Simulation summary

| Compound | Space group | System | Theory | Remark | Result |
|---|---|---|---|---|---|
| La6GeSe5 | #12 | (010) surface, 19.3 Å thick film | HSE06 hybrid DFT | doubtful: it includes the strain energy of another functional's geometry | surface energy γ 0.80 J/m^2 |
| ScAg2InO4 | P-3m1 | - | DFT (PBEsol) | - | atomic volume 14.1 Å³/atom |